1. LiMg2Bi2 (P-3m1): r²SCAN+rVV10 net magnetization 0.00 μB per atom
2. Ba2Sn4Te5S (P-3m1): TASK excess of the minimum direct energy gap over Eg (DFT, TASK functional) 0.00 eV